First-principles data

## non-crystalline Si₃N₄ with 4.3 surface NH₂ and 4.3 surface NH per square nanometer, reaction [CH3O3S]* + MoCl5 → Cl* + [CH3O3S]MoCl4 at a full inhibitor layer of methanesulfonic acid (bound by MeSO3H + NH2* → CH3SO3* + NH3; 3.4 per nm²), surface cell area 1.16 nm², p = 10 Pa
transition-state theory on r²SCAN+rVV10 results
remark: not checked against measurements; its edge-sharing tetrahedra may be unusually reactive; one patch of a glass that a learned potential made; the slab has a lower form; with estimated vibrations
log10 of the net turnover frequency in s⁻¹ at 250 °C, neglecting competing reactions: -16.5
log10 of the net turnover frequency in s⁻¹ at 400 °C, neglecting competing reactions: -13.3
log10 of the net turnover frequency in s⁻¹ at 550 °C, neglecting competing reactions: -11.2

## gas-phase dissociative electron attachment e⁻ + Zr(MeCp)Me(OMe) → Zr(MeCp)Me⁻ + OCH3
B2GP-PLYP-D3(BJ)//ωB97X-D3(BJ) results
remark: not checked against measurements; a ground state's spin is unsure
0 K thermochemical threshold energy: 4.85 eV